Simulation summary

At the r²SCAN level, a Ga atom (bonded to 5 O at 1.83 to 2.06 Å) in amorphous In-Ga-Zn oxide (In:Ga:Zn = 2:3:1) (defect-free, quenched sample 3) (remark: such values missed their lab check; a learned potential made the glass) shows a quadrupole coupling C_Q of ⁷¹Ga of 8.3 MHz and a field-gradient asymmetry η of 0.65.
According to HSE06 on r2SCAN geometries, a Ga atom (bonded to 4 O; 2.29 Å from the defect) at an O vacancy (charge +2; the missing O was bonded to 3 Ga; nearest metals Ga at 2.1 Å, Ga at 2.3 Å, Ga at 2.7 Å, Ga at 2.7 Å and Ga at 3.8 Å) in amorphous In-Ga-O with In:Ga = 1:5 (remark: such values missed their lab check; a learned potential made the glass; the sign means little, as η is near 1) has a quadrupole coupling C_Q of ⁷¹Ga of 27.2 MHz.
At the HSE06 on r2SCAN geometries level, a Ga atom (bonded to 4 O; 3.90 Å from the defect) at interstitial H (charge -1; as a hydroxyl; nearest metals In at 2.5 Å, Zn at 2.7 Å, Zn at 2.7 Å, In at 3.6 Å and Ga at 3.6 Å) in amorphous InGaZnO₄ with a low mass density of 4.75 g cm⁻³ (remark: such values missed their lab check; a learned potential made the glass; metals trap two of the electrons, and in HSE06 such forms are almost never as stable as charge +1; the sign means little, as η is near 1) shows a quadrupole coupling C_Q of ⁷¹Ga of -21.6 MHz.
At the LAK on r2SCAN geometries level, a Ga atom (bonded to 4 O; 1.57 Å from the defect) at an O vacancy with one H 2.9 Å away (charge -1; as H on metal; the missing O was bonded to 3 Ga; the metals nearest to the vacant site are Ga at 1.3 Å, Ga at 1.6 Å, Ga at 2.6 Å, Ga at 3.5 Å and Ga at 3.5 Å) in amorphous Ga₂O₃ (a-Ga₂O₃) (remark: such values missed their lab check; a learned potential made the glass; metals trap two of the electrons) shows a quadrupole coupling C_Q of ⁷¹Ga of 23.0 MHz.
According to r²SCAN, a Ga atom (bonded to 4 O at 1.79 to 1.89 Å) in amorphous Ga-Zn-O with Ga:Zn = 1:2 (quenched, defect-free, sample ID 5) (remark: such values missed their lab check; a learned potential made the glass; the sign means little, as η is near 1) has a quadrupole coupling C_Q of ⁷¹Ga of -19.1 MHz and a field-gradient asymmetry η of 0.95.
At the r²SCAN level, a Ga atom (bonded to 4 O; 3.75 Å from the defect) at interstitial H (charge -1; as a hydroxyl; nearest metals In at 2.3 Å, In at 2.5 Å, Zn at 2.5 Å, Zn at 2.6 Å and Zn at 2.7 Å) in amorphous phase of In-Ga-Zn-O with 2:1:3 cation stoichiometry (remark: such values missed their lab check; a learned potential made the glass; metals trap two of the electrons, and in HSE06 such forms are almost never as stable as charge +1) shows a quadrupole coupling C_Q of ⁷¹Ga of 12.8 MHz and a field-gradient asymmetry η of 0.26.
At the HSE06 on r2SCAN geometries level, a Ga atom (bonded to 5 O at 1.83 to 2.21 Å) in amorphous In-Ga oxide (In:Ga = 1:2) (defect-free, quenched sample 8) (remark: such values missed their lab check; a learned potential made the glass) shows a quadrupole coupling C_Q of ⁷¹Ga of 19.8 MHz.
At the r²SCAN level, a Ga atom (bonded to 4 O; 3.86 Å from the defect) at interstitial H (charge -1; as a hydroxyl; nearest metals Zn at 2.3 Å, Ga at 2.4 Å, Ga at 2.5 Å, Zn at 2.6 Å and Ga at 3.3 Å) in amorphous Ga-Zn-O with Ga:Zn = 2:1 (remark: such values missed their lab check; a learned potential made the glass; it may ionize in a larger cell; metals trap two of the electrons) shows a quadrupole coupling C_Q of ⁷¹Ga of 26.9 MHz and a field-gradient asymmetry η of 0.38.